Calculated properties

Formula, Space group, Theory, m_e* [m_e]
CdScAsS, R3m, AM05, 0.24
MgAl2GeN4, Pm, r2SCAN, 0.28
Si₃CN₄, Pm, r2SCAN, 0.52
Hf₄Ir₄BiSb₃, P-43m, r²SCAN+rVV10, 0.15